First-principles data

## monoclinic HfO2 in P21/c
DFT-r2SCAN results
energy relative to the Pca21 phase: -20.63 meV per atom